First-principles data

gas-phase bond fission of C2F5I yielding CF3CFI + F, parent molecule: pentafluoroiodoethane by ωB97M-V//ωB97X-D3(BJ) (remark: not checked against measurements) -> bond dissociation energy at 0 K 4.90 eV
amorphous InGaZnO4 of low density (5.53 g/cm³), Ga atom (bonded to 4 O at 1.80 to 1.87 Å), defect-free, quenched sample 4 by r2SCAN meta-GGA (remark: such values missed their lab check; a learned potential made the glass; the sign means little, as η is near 1) -> quadrupole coupling C_Q of ⁷¹Ga -17.5 MHz, field-gradient asymmetry η 0.98
a-HfO2 with OH coverage of 6.7 nm⁻², Cl atom (bonded to Mo; accepting an H bond from O) of intact adsorbed MoO2Cl2, coverage = 0.84/nm2 by PBEsol ΔSCF on r2SCAN+rVV10 geometries (remark: not checked against measurements; one small patch, and a learned potential made the glass) -> core-level Cl 2p3/2 binding-energy shift (relative to Cl bonded to Mo in gaseous MoO2Cl2) -3.39 eV
H interstitial in amorphous In-Ga-Sn-O (In:Ga:Sn = 4:1:1), 155-atom cell, configuration 1 by HISS (remark: a learned potential made the glass; not checked against measurements) -> transition level below conduction band (+1/-1, between each charge's most stable site, counting only the hydride at -1) -1.01 eV, transition level below conduction band (+1/-1, between each charge's most stable site) -0.39 eV
reactant complex of the gas-phase ligand exchange Ru(Me-amd)2(CO)2 + Al(CH3)3 → Ru(Me-amd)(CH3)(CO)2 + Al(Me-amd)(CH3)2, singlet; Me-amd: N,N'-dimethylacetamidinate by ωB97X-D3(BJ) -> entropy at 298 K and 1 bar relative to the separated reactants -218.9 J/(mol K), total Hirshfeld charge on the first reactant's atoms 0.38 e
the aqueous conversion of [Pb(C6H4O2)(H2O)2] (distorted seesaw, singlet, ligand bound by 2 phenolic O) to [Pb(C6H4O2)(H2O)] (trigonal pyramidal, singlet, ligand bound by 2 phenolic O), balanced by liquid water; ligand, in any protonation state: catecholate by ωB97M-V/SMD//B3LYP-D4 with no outer waters (remark: not checked against measurements) -> standard Gibbs energy change at 25 °C -5.6 kJ/mol
the aqueous equilibrium [Sc(H2O)7]³⁺ + Cl⁻ ⇌ [ScCl(H2O)7]²⁺ by PBE0-D3(BJ)/SMD//B3LYP-D4 with no outer waters (remark: the same calculation in ωB97M-V/SMD missed its lab check; the method's mean absolute error on like measurements is 8.8 log units) -> log10 of the binding constant at 25 °C 6.3
amorphous Al2O3 surface at a coverage of 7.2 F atoms per nm², C atom (in CH3; bonded to 3 H, and to Al of the surface) of reacted InMe3 (split into C2H6In (on F) and CH3 (on Al)), coverage = 0.90/nm2 by r2SCAN+rVV10 (remark: one small patch, and a learned potential made the glass; the surface is metastable, as it has a lower form; other products may be lower) -> bond length C-H 1.09 Å, bond length C-Al (to the surface) 1.94 Å, height above the adsorbate-free surface's top heavy atom 0.9 Å
a-Ga2O3, O atom (neighbours Ga at 1.85 Å (which has 5 O), Ga at 1.94 Å (5 O), Ga at 2.00 Å (5 O)), undefected host, quenched structure no. 3, broadening width 1 eV, energies corrected to reproduce the experimental peak in ZnO by LAK with a full core hole on r2SCAN geometries (remark: not checked against measurements; a learned potential made the glass) -> peak cross-section of the O K-edge absorption (1st of 2 peaks) 1.38 Mb, peak cross-section of the O K-edge absorption (2nd of 2 peaks) 0.83 Mb
NH3* decomposition to NH2* and H* on the (111) face of rhodium carrying 1.3 acetylacetonate groups per square nanometer, 1.57 nm² cell, acac: acetylacetonate by RPBE//rev-vdW-DF2 (remark: the clean surface's cell may differ in width) -> energy of the transition state less that on the clean surface, both relative to the gas -0.07 eV
polar orthorhombic Pca2₁ HfO2 with Gd on an Hf site paired with a vacant O site at the 180° domain wall on (010), tetragonal mode preserved across the wall, polar layers in registry, q = +1, defect pair at (0, 0, 0) and (0.25, -0.25, 0.25) in the nonpolar parent cell, 3-fold coordinated O site, one pair per 53 Å² of wall by HSE06 on r2SCAN+rVV10 geometries (remark: not checked against measurements; uncorrected for its images' field, which can attract the wall; the defect changes its form as the wall passes) -> size of its energy difference between the two domains 0.074 eV
amorphous SiO2 slab with 4.1 Si-bound CH3 groups per nm² of surface, etch step (*O)3Si(CH3) + HF(g) + HF(g) → (*O)2SiF(CH3) + *OH + HF(g) (HF breaking the Si-O back bond, with a second HF as the proton's relay), Si site with initial Si-O bond lengths of 1.62, 1.64 and 1.67 Å and Si-C of 1.85 Å, cleavage of the 1.62 Å bond, 1.45 nm² surface cell by transition-state theory on HSE06-D3(BJ)//r2SCAN+rVV10 with a ωB97M-V cluster correction (remark: r2SCAN+rVV10 missed its lab check on barriers; may include the release of crowding strain; one patch of a glass that a learned potential made; one site of one small amorphous model) -> log10 of the rate constant of crossing the barrier in s⁻¹ (from the adsorbed state, 25 °C) -2.4, log10 of the rate constant of crossing the barrier in s⁻¹ (from the adsorbed state, 250 °C) 3.2, log10 of the rate constant of crossing the barrier in s⁻¹ (from the adsorbed state, 600 °C) 6.2